Simulation summary

bare Ir(111), ordered monolayer of the phosphonic acid C12H27O3P (R-PO(OH)2 → RPO3H* + ½ H2, R = dodecyl), 5.24 molecules per nm², 1 per cell by optB88-vdW on rev-vdW-DF2 geometries (remark: not checked against measurements; noisy by about 0.05 eV) -> work function Φ of the uncoated substrate 5.77 eV
one Hf atom on a free-standing octahedral (1T) ZrS2 monolayer missing one S atom from the upper face and a nearest S atom from the lower face by rev-vdW-DF2 on r2SCAN+rVV10 geometries (remark: the same calculation in r2SCAN+rVV10 missed its lab check; includes a lasting relaxation of the sheet; the empty opening is metastable) -> ΔE_TS for atom permeation, referenced to the gas-phase atom -4.14 eV, saddle-point energy for permeation through the sheet, relative to an adatom on the pristine sheet 1.47 eV
the intermediate in the aqueous cleavage of the Si-N bond of Si(NH2)(OH)2-NH2 (a cluster model of silicon nitride) by HF, 3 further explicit waters, etchant at 1 mol/L, associative path; at this point: adduct by B3LYP-D4/C-PCM -> r(Si–N_leaving) 1.959 Å, internuclear separation R(Si–F) of the new bond 1.713 Å, entering group–reaction centre–leaving group bond angle 178 degrees
Si dangling bond (backed by two Si and one O) with B in place of the Si near the interface of HfO2/SiO2 on Si(001), distance from interface 1 0.6 Å, within Si, upper (001) face adjoining SiO2 by r²SCAN (remark: one site in one model; not checked against measurements) -> passivation reaction energy (negative if exothermic) exchanging atoms with α-rhombohedral B and Si (Fermi level at mid-gap of Si) -0.28 eV
HfZrO4 (Pc), Ga on Hf's site, polar orthorhombic phase, Hf and Zr in alternate (001) planes, charge 0, spin 1/2, about C1 symmetry, nucleus: Hf with 7 O at 2.03 to 2.28 Å, 4.7 Å from the atom with the most spin by DD-PBE0 on HSE06 geometries (remark: a lower, rearranged state exists) -> ∫(ρ↑ − ρ↓) dV over the atom's Voronoi cell 0.001 electrons
Si(110) surface with its remaining dangling bonds terminated by H, reaction GeH3* + H* → GeH2* + H2(g) (elimination from an adsorbed fragment; the group's H leaves with the other site's H) at two bonded surface atoms (Si-GeH3 and Si-H), 1.25 nm² simulation cell by transition-state theory on RPBE//r2SCAN+rVV10 (remark: not checked against measurements; may be too high, as the path was followed without spin) -> log10(k/s⁻¹) at 400 °C -3.1, log10(k/s⁻¹) at 600 °C 0.6, log10(k/s⁻¹) at 800 °C 3.0, log10(k/s⁻¹) at 1000 °C 4.6
substrate-free ZrO2 film with a thickness of 8 cation layers, cut parallel to the (110) plane of the polar Pca21 crystal, polar axis ∥ c, biaxial strain ε = +3%, uncapped by HSE06 on r2SCAN+rVV10 geometries (remark: this method missed its lab check; the k-mesh can miss a band edge) -> average bulk-referenced IP of the two surfaces 6.79 eV
SiO2/Si(001) stack (structure 4), Si atom (bonded to 4 O at 1.61 to 1.63 Å; 1.9 Å into the amorphous SiO2 from the interface) in a stack by PBEsol ΔSCF on HSE06 geometries (remark: atoms' shifts narrowly missed their lab check; one small model of the interface; the frozen core made Si's shifts 12% too large in test molecules; includes this model's interface dipole) -> Si 2p core-level shift with respect to the mean binding energy in the silicon interior 3.34 eV, Si 2p binding energy shift without final-state screening, measured from the average line inside the silicon 1.39 eV, screening contribution to the Si 2p binding energy shift relative to the average in the interior of the Si layer 1.95 eV
surface reaction CH3OH(ads) → CH2OH(ads) + H(ads) on Cp-covered Mo(110) (2.3 Cp nm⁻²), periodic surface cell of 1.75 square nanometres by harmonic transition-state theory on optB88-vdW//rev-vdW-DF2 (remark: the same calculation in rev-vdW-DF2 missed its lab check on clean surfaces' barriers) -> log10(k_f/s⁻¹) at 200 °C 5.1, log10(k_f/s⁻¹) at 300 °C 6.4, log10(k_f/s⁻¹) at 400 °C 7.3, log₁₀(k_−1/s⁻¹), reverse step, per site with θ = 1 for each reacting adsorbate, T = 300 °C 2.0
Ni atom dissolved interstitially in amorphous CaMgSi2O6, in charge state +3, E_F = (E_VBM + E_CBM)/2, averaged over the most favourable site per cell by r2SCAN+rVV10 on r2SCAN geometries (remark: not checked against measurements; a learned potential made the glass; charge or spin leaves the guest in some cells) -> insertion energy relative to bulk Ni 4.27 eV, solution energy relative to an isolated Ni atom -0.57 eV
SiMe2(NMe2)2 adsorbed on hydroxylated wurtzite ZnO(10-10), with 3.0 terminal OH, 3.0 bridging OH and 3.0 H2O per nm², molecular adsorption, coverage 0.75 nm⁻² by r2SCAN+rVV10 (remark: not checked against measurements) -> adsorption energy, negative when adsorption is favourable -0.86 eV
reaction W((CH3)3CN)2(N(CH3)2)2(g) + 2 SiHCl3(g) + 3 H2(g) → WSi2(s) + 2 CH3C(CH2)CH3(g) + 2 CH3NCH2(g) + 6 HCl(g) + 2 NH3(g) by rev-vdW-DF2 (remark: this method missed its lab check, putting depositions too far uphill) -> reaction energy (electronic) 6.18 eV, Gibbs free energy change at 200 °C for gaseous reactants and products each at 1 bar 1.55 eV, Gibbs free energy change at 300 °C for gaseous reactants and products each at 1 bar 0.63 eV, Gibbs free energy change at 400 °C for gaseous reactants and products each at 1 bar -0.29 eV
gas-phase reaction Hf(N(CH3)2)3Cp + cyclo[CH2SiH2CH2SiH2] → Hf(CH2SiH2CH2SiH2N(CH3)2)(N(CH3)2)2Cp, second reactant: a molecular model of a carbosilane ring of two Si; surface modeled: a low-k organosilicate by ωB97X-D3(BJ) -> Hf–N distance in the product (broken bond) 5.11 Å, residual Hf···N Mayer bond order in the product after cleavage of that bond 0.00, d(Hf–C) of the new bond in the product 2.26 Å, Mayer bond order of the new Hf-C bond in the product 0.96, d(Si–N) of the new bond in the product 1.72 Å, Mayer bond order of the new Si-N bond in the product 1.10
reaction Ta((CH3)3CN)(N(CH3)2)2N* → Ta((CH3)3CN)(N(CH3)2)2* + N* on N-terminated ε-TaN(10-11) by optB88-vdW//rev-vdW-DF2 (remark: this method puts whole depositions too far uphill) -> energy of reaction with all species adsorbed separately -0.27 eV
first intermediate in the aqueous cleavage of the Si-Si bond of Si(SiH3)2(OH)-SiH3 (a cluster model of silicon) by HF, 1 further explicit water, etchant at 1 mol/L, associative path; at this point: adduct by B3LYP-D4/C-PCM -> r(Si–Si_leaving) 2.436 Å, internuclear separation R(Si–F) of the new bond 1.758 Å, entering group–reaction centre–leaving group bond angle 169 degrees
the gas-phase dissociation BFI2 → BI2 + F by ωB97M-V//ωB97X-D3(BJ) (remark: not checked against measurements) -> energy required to break the bond at T = 0 K 7.01 eV